- RuAl2LiO6 (R3): r2SCAN meta-GGA shear modulus G 120 GPa, elastic modulus 299 GPa